Calculated properties

formula	space group	functional	result
Ti3CrB4	Pmmm	r²SCAN+SOC	magnetic anisotropy constant K 0.0099 MJ/m³; magnetic anisotropy energy (MAE) 0.0050 meV per magnetic atom
HfTaMn4	P-3m1, no. 164	r²SCAN+SOC	magnetic anisotropy constant K 2.35 MJ/m³; magnetic anisotropy energy (MAE) 0.33 meV per magnetic atom
Y2Co2Ni15	R-3m, no. 166	r²SCAN+SOC	magnetic anisotropy constant K 0.27 MJ/m³; magnetic anisotropy energy (MAE) 0.023 meV per magnetic atom; μ₀H_K 1.2 T; magnetic hardness parameter κ 1.03; theoretical maximum energy product 64 kJ/m³
FeNi8Ge2	Immm	r²SCAN+SOC	magnetic anisotropy constant K 0.26 MJ/m³; magnetic anisotropy energy (MAE) 0.069 meV per magnetic atom
FeNbO4	Pnc2	r²SCAN+SOC	magnetic anisotropy constant K 0.17 MJ/m³; magnetic anisotropy energy (MAE) 0.070 meV per magnetic atom
CrZrSe3	R-3, no. 148	r²SCAN+SOC	magnetic anisotropy constant K -0.073 MJ/m³; magnetic anisotropy energy (MAE) -0.052 meV per magnetic atom
MnRh3Pt12	P4/mmm, no. 123	r²SCAN+SOC	magnetic anisotropy constant K 0.043 MJ/m³; magnetic anisotropy energy (MAE) 0.065 meV per magnetic atom
Fe3InSn5	P6/mmm, no. 191	r²SCAN+SOC	magnetic anisotropy constant K -0.80 MJ/m³; magnetic anisotropy energy (MAE) -0.34 meV per magnetic atom
Y2Co2Cu	C2/c, no. 15	r²SCAN+SOC	magnetic anisotropy constant K 0.43 MJ/m³; magnetic anisotropy energy (MAE) 0.12 meV per magnetic atom
Ba2MnCrO6	C2/m, no. 12	r²SCAN+SOC	magnetic anisotropy constant K 0.21 MJ/m³; magnetic anisotropy energy (MAE) 0.089 meV per magnetic atom
CoZn	P4/mmm	r²SCAN+SOC	magnetic anisotropy constant K -1.69 MJ/m³; magnetic anisotropy energy (MAE) -0.25 meV per magnetic atom
Sc3MgCo2	P4/mmm, no. 123	r²SCAN+SOC	magnetic anisotropy constant K -0.040 MJ/m³; magnetic anisotropy energy (MAE) -0.014 meV per magnetic atom
Co7Pd	P-6m2, no. 187	r²SCAN+SOC	magnetic anisotropy constant K -0.090 MJ/m³; magnetic anisotropy energy (MAE) -0.0072 meV per magnetic atom
CrWN2	Amm2, no. 38	r²SCAN+SOC	magnetic anisotropy constant K 1.00 MJ/m³; magnetic anisotropy energy (MAE) 0.25 meV per magnetic atom
NbMnPd14	P4/mmm, no. 123	r²SCAN+SOC	magnetic anisotropy constant K 0.094 MJ/m³; magnetic anisotropy energy (MAE) 0.14 meV per magnetic atom
MnFe14Si	Cmmm, no. 65	r²SCAN+SOC	magnetic anisotropy constant K 0.19 MJ/m³; magnetic anisotropy energy (MAE) 0.015 meV per magnetic atom; μ₀H_K 0.20 T; magnetic hardness parameter κ 0.21; theoretical maximum energy product 355 kJ/m³
Ca2MgNi9	R-3m	r²SCAN+SOC	magnetic anisotropy constant K 0.45 MJ/m³; magnetic anisotropy energy (MAE) 0.051 meV per magnetic atom; μ₀H_K 4.7 T; magnetic hardness parameter κ 3.11; theoretical maximum energy product 12 kJ/m³
Sr2FeO3Cl	P4/nmm, no. 129	r²SCAN+SOC	magnetic anisotropy constant K -0.17 MJ/m³; magnetic anisotropy energy (MAE) -0.12 meV per magnetic atom
VMn4Co10Ge5	R-3m, no. 166	r²SCAN+SOC	magnetic anisotropy constant K -0.084 MJ/m³; magnetic anisotropy energy (MAE) -0.0086 meV per magnetic atom
Ni8Al	I4/mmm, no. 139	r²SCAN+SOC	magnetic anisotropy constant K -0.36 MJ/m³; magnetic anisotropy energy (MAE) -0.027 meV per magnetic atom
MnFe5Ni6	Cmmm	r²SCAN+SOC	magnetic anisotropy constant K 0.084 MJ/m³; magnetic anisotropy energy (MAE) 0.0059 meV per magnetic atom; μ₀H_K 0.11 T; magnetic hardness parameter κ 0.17; theoretical maximum energy product 158 kJ/m³
RhPt3Cu	P2_1/m, no. 11	r²SCAN+SOC	magnetic anisotropy constant K 6.07 MJ/m³; magnetic anisotropy energy (MAE) 2.7 meV per magnetic atom; μ₀H_K 62 T; magnetic hardness parameter κ 11.23; theoretical maximum energy product 12 kJ/m³
Mn3SiC	Cmcm	r²SCAN+SOC	magnetic anisotropy constant K 0.17 MJ/m³; magnetic anisotropy energy (MAE) 0.019 meV per magnetic atom; μ₀H_K 0.26 T; magnetic hardness parameter κ 0.29; theoretical maximum energy product 277 kJ/m³
Hf6VBi2	P-62m, no. 189	r²SCAN+SOC	magnetic anisotropy constant K 0.20 MJ/m³; magnetic anisotropy energy (MAE) 0.25 meV per magnetic atom